DFT (PBE) run on Ruddlesden–Popper Sr2FeO3F finished: net magnetization = 0.62 μ_B/atom